Calculated properties

W4S2Se5Te [P3m1] | rev-vdW-DF2 | ρ 8.941 g/cc | mean nearest-neighbour distance 2.532 angstrom | a 3.295 angstrom | avg. NN distance at the W site (6 neighbors) 2.540 angstrom
Al2PAs [P-4m2] | DFT-r2SCAN | ρ 3.067 g/cc | mean nearest-neighbour distance 2.406 angstrom | a 3.942 angstrom | c 11.14 angstrom | avg. NN distance at the Al site (4 neighbors) 2.413 angstrom
Zn2AuAl [P4/mmm] | DFT-PBEsol | ρ 9.602 g/cc | mean nearest-neighbour distance 2.775 angstrom | a 2.801 angstrom | c 7.819 angstrom | avg. NN distance at the Zn site (12 neighbors) 2.789 angstrom
ordered Cd<sub>0.2</sub>Zn<sub>0.8</sub>Se [#119] | DFT-HSE06 | ρ 5.274 g/cc | mean nearest-neighbour distance 2.490 angstrom | a 4.080 angstrom | c 29.09 angstrom | avg. NN distance at the Cd site (4 neighbors) 2.635 angstrom